Simulation summary

Q: What does r2SCAN give for CuMnCrS<sub>4</sub> (space group Imma)?
A: The single-axis rms displacement u<sub>rms</sub> (Cu, 0 K) is 0.046 Å, the single-axis rms displacement u<sub>rms</sub> (Mn, 0 K) is 0.041 Å, the single-axis rms displacement u<sub>rms</sub> (Cr, 0 K) is 0.041 Å and the single-axis rms displacement u<sub>rms</sub> (S, 0 K) is 0.048 Å.

Task: estimate the r2SCAN result for ordered Sr<sub>0.5</sub>Ca<sub>0.5</sub>CrO<sub>4</sub> (space group I-4m2).
Answer: single-axis rms displacement u<sub>rms</sub> (Sr, 0 K) 0.040 Å, single-axis rms displacement u<sub>rms</sub> (Ca, 0 K) 0.052 Å, single-axis rms displacement u<sub>rms</sub> (Cr, 0 K) 0.041 Å and single-axis rms displacement u<sub>rms</sub> (O, 0 K) 0.067 Å

Task: estimate the r2SCAN result for antiperovskite Ce<sub>3</sub>AlC.
Answer: single-axis rms displacement u<sub>rms</sub> (Ce, 0 K) 0.040 Å, single-axis rms displacement u<sub>rms</sub> (Al, 0 K) 0.062 Å and single-axis rms displacement u<sub>rms</sub> (C, 0 K) 0.070 Å

Task: estimate the r²SCAN+rVV10 result for NpOCl<sub>4</sub> (space group I4/m).
Answer: single-axis rms displacement u<sub>rms</sub> (Np, 0 K) 0.033 Å, single-axis rms displacement u<sub>rms</sub> (O, 0 K) 0.070 Å and single-axis rms displacement u<sub>rms</sub> (Cl, 0 K) 0.068 Å

Q: What does r²SCAN+U give for BaLaMnNbO<sub>6</sub> (space group P1)?
A: The single-axis rms displacement u<sub>rms</sub> (Ba, 0 K) is 0.035 Å, the single-axis rms displacement u<sub>rms</sub> (La, 0 K) is 0.037 Å, the single-axis rms displacement u<sub>rms</sub> (Mn, 0 K) is 0.042 Å, the single-axis rms displacement u<sub>rms</sub> (Nb, 0 K) is 0.032 Å and the single-axis rms displacement u<sub>rms</sub> (O, 0 K) is 0.061 Å.

Q: What does r2SCAN give for La<sub>2</sub>Ni<sub>2</sub>Zn (space group Immm)?
A: The single-axis rms displacement u<sub>rms</sub> (La, 0 K) is 0.042 Å, the single-axis rms displacement u<sub>rms</sub> (Ni, 0 K) is 0.055 Å and the single-axis rms displacement u<sub>rms</sub> (Zn, 0 K) is 0.047 Å.

Q: What does r2SCAN give for ordered Sn<sub>0.25</sub>Ge<sub>0.75</sub>O<sub>2</sub> (space group Immm)?
A: The single-axis rms displacement u<sub>rms</sub> (Sn, 0 K) is 0.028 Å, the single-axis rms displacement u<sub>rms</sub> (Ge, 0 K) is 0.033 Å and the single-axis rms displacement u<sub>rms</sub> (O, 0 K) is 0.050 Å.

Q: What does r2SCAN give for Bi<sub>2</sub>MgHfO<sub>6</sub> (space group P2<sub>1</sub>/c)?
A: The single-axis rms displacement u<sub>rms</sub> (Bi, 0 K) is 0.033 Å, the single-axis rms displacement u<sub>rms</sub> (Mg, 0 K) is 0.051 Å, the single-axis rms displacement u<sub>rms</sub> (Hf, 0 K) is 0.029 Å and the single-axis rms displacement u<sub>rms</sub> (O, 0 K) is 0.060 Å.

Task: estimate the r2SCAN result for Y6TeO12 (space group R-3).
Answer: single-axis rms displacement u<sub>rms</sub> (Y, 0 K) 0.034 Å, single-axis rms displacement u<sub>rms</sub> (Te, 0 K) 0.027 Å and single-axis rms displacement u<sub>rms</sub> (O, 0 K) 0.055 Å

Task: estimate the r2SCAN result for CuCrTeO<sub>6</sub> (space group P4<sub>2</sub>nm).
Answer: single-axis rms displacement u<sub>rms</sub> (Cu, 0 K) 0.036 Å, single-axis rms displacement u<sub>rms</sub> (Cr, 0 K) 0.036 Å, single-axis rms displacement u<sub>rms</sub> (Te, 0 K) 0.027 Å and single-axis rms displacement u<sub>rms</sub> (O, 0 K) 0.055 Å

Q: What does r²SCAN+U give for Ba<sub>2</sub>MnB<sub>6</sub>O<sub>12</sub> (space group R-3)?
A: The single-axis rms displacement u<sub>rms</sub> (Ba, 0 K) is 0.038 Å, the single-axis rms displacement u<sub>rms</sub> (Mn, 0 K) is 0.045 Å, the single-axis rms displacement u<sub>rms</sub> (B, 0 K) is 0.055 Å and the single-axis rms displacement u<sub>rms</sub> (O, 0 K) is 0.062 Å.

Q: What does r²SCAN+U give for Cs<sub>2</sub>MnP<sub>2</sub>O<sub>7</sub> (space group Pnma)?
A: The single-axis rms displacement u<sub>rms</sub> (Cs, 0 K) is 0.048 Å, the single-axis rms displacement u<sub>rms</sub> (Mn, 0 K) is 0.046 Å, the single-axis rms displacement u<sub>rms</sub> (P, 0 K) is 0.046 Å and the single-axis rms displacement u<sub>rms</sub> (O, 0 K) is 0.069 Å.

Task: estimate the r²SCAN+rVV10 result for Sr<sub>5</sub>Bi<sub>2</sub>O<sub>2</sub> (space group P4/mmm).
Answer: single-axis rms displacement u<sub>rms</sub> (Sr, 0 K) 0.045 Å, single-axis rms displacement u<sub>rms</sub> (Bi, 0 K) 0.036 Å and single-axis rms displacement u<sub>rms</sub> (O, 0 K) 0.063 Å

Task: estimate the r2SCAN result for montebrasite (LiAl(PO<sub>4</sub>)(OH)).
Answer: single-axis rms displacement u<sub>rms</sub> (Li, 0 K) 0.086 Å, single-axis rms displacement u<sub>rms</sub> (Al, 0 K) 0.043 Å, single-axis rms displacement u<sub>rms</sub> (H, 0 K) 0.125 Å, single-axis rms displacement u<sub>rms</sub> (P, 0 K) 0.037 Å and single-axis rms displacement u<sub>rms</sub> (O, 0 K) 0.053 Å

Q: What does r2SCAN give for petzite (Ag3AuTe2)?
A: The single-axis rms displacement u<sub>rms</sub> (Ag, 0 K) is 0.055 Å, the single-axis rms displacement u<sub>rms</sub> (Au, 0 K) is 0.046 Å and the single-axis rms displacement u<sub>rms</sub> (Te, 0 K) is 0.045 Å.

Q: What does r2SCAN give for YScO<sub>2</sub>(O<sub>2</sub>) (space group Cm)?
A: The single-axis rms displacement u<sub>rms</sub> (Y, 0 K) is 0.033 Å, the single-axis rms displacement u<sub>rms</sub> (Sc, 0 K) is 0.041 Å and the single-axis rms displacement u<sub>rms</sub> (O, 0 K) is 0.054 Å.

Task: estimate the r2SCAN result for AuIn<sub>5</sub>S<sub>8</sub> (space group F-43m).
Answer: single-axis rms displacement u<sub>rms</sub> (Au, 0 K) 0.053 Å, single-axis rms displacement u<sub>rms</sub> (In, 0 K) 0.042 Å and single-axis rms displacement u<sub>rms</sub> (S, 0 K) 0.052 Å

Q: What does r²SCAN+rVV10 give for Sr<sub>2</sub>HfS<sub>4</sub> (space group Pbam)?
A: The single-axis rms displacement u<sub>rms</sub> (Sr, 0 K) is 0.043 Å, the single-axis rms displacement u<sub>rms</sub> (Hf, 0 K) is 0.036 Å and the single-axis rms displacement u<sub>rms</sub> (S, 0 K) is 0.051 Å.

Task: estimate the r²SCAN+U result for NdVO<sub>3</sub> (space group P-1).
Answer: single-axis rms displacement u<sub>rms</sub> (Nd, 0 K) 0.032 Å, single-axis rms displacement u<sub>rms</sub> (V, 0 K) 0.036 Å and single-axis rms displacement u<sub>rms</sub> (O, 0 K) 0.055 Å

Task: estimate the r²SCAN+rVV10 result for HgAsP (space group R3m).
Answer: single-axis rms displacement u<sub>rms</sub> (Hg, 0 K) 0.059 Å, single-axis rms displacement u<sub>rms</sub> (As, 0 K) 0.046 Å and single-axis rms displacement u<sub>rms</sub> (P, 0 K) 0.054 Å

Task: estimate the r2SCAN result for Mn2Co3Ga (space group P-3m1).
Answer: single-axis rms displacement u<sub>rms</sub> (Mn, 0 K) 0.038 Å, single-axis rms displacement u<sub>rms</sub> (Co, 0 K) 0.038 Å and single-axis rms displacement u<sub>rms</sub> (Ga, 0 K) 0.038 Å

Task: estimate the r2SCAN result for X1-Er<sub>2</sub>SiO<sub>5</sub>.
Answer: single-axis rms displacement u<sub>rms</sub> (Er, 0 K) 0.030 Å, single-axis rms displacement u<sub>rms</sub> (Si, 0 K) 0.039 Å and single-axis rms displacement u<sub>rms</sub> (O, 0 K) 0.055 Å

Task: estimate the r2SCAN result for Fe<sub>5</sub>Ni<sub>4</sub> (space group I4/mmm).
Answer: single-axis rms displacement u<sub>rms</sub> (Fe, 0 K) 0.040 Å and single-axis rms displacement u<sub>rms</sub> (Ni, 0 K) 0.041 Å

Q: What does r2SCAN give for Cu<sub>2</sub>ZnSiSe<sub>4</sub> (space group I-4)?
A: The single-axis rms displacement u<sub>rms</sub> (Cu, 0 K) is 0.053 Å, the single-axis rms displacement u<sub>rms</sub> (Zn, 0 K) is 0.049 Å, the single-axis rms displacement u<sub>rms</sub> (Si, 0 K) is 0.048 Å and the single-axis rms displacement u<sub>rms</sub> (Se, 0 K) is 0.042 Å.